First-principles data

Crystal; Symmetry; System; Theory; Remark; Highest-frequency Γ mode without LO–TO splitting [cm^-1]
Ga₃I₃SeTe₂Zn₃; #157; in the Hg₃Ga₃Te₂SeI₃ lattice; rVV10; without LO-TO splitting; 259